NbV2S (Cmcm) | r2SCAN meta-GGA | magnitude of the V quadrupole coupling constant 2.99 MHz | V NQR frequency ν_NQR (highest line) 0.641 MHz | EFG V_zz (S) 2.27 ×10²¹ V/m² | η_Q(S) 0.51 | magnitude of the S quadrupole coupling constant 3.81 MHz | S NQR frequency ν_NQR (highest line) 1.99 MHz
MgCoP2O7 (P-1) | r2SCAN+U | ⟨V_Bader⟩(Mg) 5.1 Å3 | ⟨V_Bader⟩(Co) 10.5 Å3 | ⟨V_Bader⟩(P) 2.7 Å3 | ⟨V_Bader⟩(O) 14.6 Å3
Ca2AgSn2 (C2/m) | r2SCAN meta-GGA | Im ε_inter at ħω = 3 eV 13 | Im ε_inter at ħω = 5 eV 5.6
BeV2O6 (C2/c) | r2SCAN meta-GGA | D_calc 2.54 g/cc
Rb2LiSrBr5 (Cmc21) | HSE06 hybrid DFT | calculated smallest direct band-gap energy E_g,dir 5.54 eV | calculated band gap in the presence of spin-orbit coupling 5.38 eV | calculated smallest direct gap including spin–orbit coupling (SOC) 5.38 eV
SrNbH5 (Pnnm) | r2SCAN meta-GGA | number of electrons in occupied 4d states per Nb atom 4.4 | VBM-referenced center of mass of the occupied Nb 4d partial DOS -3.38 eV | number of electrons in occupied 1s states per H atom 1.3 | VBM-referenced center of mass of the occupied H 1s partial DOS -4.92 eV
NaLi2CuS2 (Ibam) | r2SCAN meta-GGA | E_hull 44 meV atom⁻¹ | E_coh per atom 3.46 eV atom⁻¹ | D_calc 2.54 g/cc
CeCoSi (P4/nmm) | r2SCAN meta-GGA | DOS at E_F 0.89 per eV per atom
Al4Cr2O9 (P-3c1) | r2SCAN+U | ∂E_g/∂p 12.2 meV/GPa | calculated band gap volume deformation potential -3.05 eV | calculated a_V (lowest direct gap) -2.92 eV | logarithmic volume derivative of the magnetic moment 0.19 | bulk modulus (K) 249 GPa
DyBe13 (Fm-3c) | r2SCAN meta-GGA | EFG V_zz (Dy) 0.00 ×10²¹ V/m²
CsBaCuF6 (C2/m) | r2SCAN meta-GGA | d_NN(Cu–F) 1.77 angstrom | d_NN(Ba–F) 2.51 angstrom | d_NN(Cs–F) 2.86 angstrom
CrNb2Se4 (C2/m) | r2SCAN meta-GGA | maximum integrated spin magnetization within an atomic sphere 3.28 μ_B